Calculated properties

Pd3LaSi (P4mm); DFT-PBEsol; mean atomic volume: 18.2 Å3/atom
MgPtO4H2 (C2/m); DFT-HSE06; calculated direct gap Eg^dir: 3.60 eV
CaNa3Cs4SbTe3 (P21/m); G0W0@r2SCAN; calculated Eg^G₀W₀: 2.68 eV
Be4Se3S (P63mc), (10-10) surface; DFT-r2SCAN; valence band maximum below the vacuum level: 6.18 eV
hexagonal Sb2Te (P-3m1); r2SCAN+D4; mean atomic volume: 31.2 Å3/atom
LiIn2Al2As3Se2 (I-4m2); r2SCAN+rVV10; magnetic moment: 0.00 μB/atom
Sn3Zr2Hf4N4 (P-6m2), no spin; DFT-r2SCAN; crystal density: 10.48 g/cm^3; E_coh: 6.30 eV atom⁻¹; DOS at EF: 0.237 per eV per atom
ZnMgSi2P4(1 1 0) (I-4); r2SCAN+rVV10 (remark: from the mean of two faces 0.5 eV apart); electron affinity Eea calculated with a semilocal XC functional: 4.12 eV; ionisation energy I at the semilocal level: 5.65 eV
Pt2Hf (Fm-3m); DFT-r2SCAN; magnetic moment: 0.00 μB/atom
MoTi2N3 (R-3m); DFT-r2SCAN; compression modulus: 312 GPa
TaYLaLiO6 (Pc); DFT-r2SCAN; compression modulus: 110 GPa
CuLiI2 (I-42d), I-site Te (TeI); the study of a defect (r2SCAN, against HSE06's band edges); mid-gap defect formation energy in the most favourable chemical-potential limit: 0.63 eV
CaB5O7F3 (Cmc21), neutral O vacancy (VO); DFT-r2SCAN; total magnetic moment change ΔM upon vacancy formation: 0.00 Bohr magnetons
SiC (Iba2); DFT-HSE06; magnetic moment: 0.00 μB/atom
Fe3Si (Pm-3m), (111) surface; DFT-r2SCAN; electron work function: 4.77 eV
Hf3Ge (I-4); DFT-PBEsol; magnetic moment: 0.00 μB/atom
GaLaCaO4(1 2 1) (Pnma); DFT-r2SCAN; γ_surf: 1.06 J m⁻²
BaZnSiO4 (P63); DFT-r2SCAN; enthalpy of formation: -2.79 eV atom⁻¹
MgCd2ZnTe4 (I-42m); r2SCAN+rVV10; enthalpy of formation: -0.64 eV atom⁻¹
MgY2O2Se2(01-18) (R-3m); r2SCAN+rVV10; γ_surf: 0.93 J m⁻²
Sn2CaO3 (Pnma), H interstitial (H_i); the study of a defect in DD-RSH-CAM (with r2SCAN+rVV10's lattice and size correction); EA − E_VBM of the defect (DD-RSH-CAM): 2.41 eV; depth of the deepest CTL from the closest band edge (DD-RSH-CAM functional): 0.43 eV; DD-RSH-CAM donor level of Hi below the conduction band minimum: 0.43 eV; DD-RSH-CAM formation energy of H_i⁺ at the VBM referenced to H2 gas: -1.03 eV
Co4GeP3 (P21/m), (100) surface; RPBE; E_ads of CO (RPBE): -1.36 eV
Mg4As2Se(2 1 0) (Fd-3m); DFT-r2SCAN; γ_surf: 0.75 J m⁻²
Cs8RaTi2O9 (P1); DFT-r2SCAN; compression modulus: 25 GPa